Simulation summary

DFT (r2SCAN) run on SnC₂ (P3̄m1) finished: theoretical band gap = 0.0 eV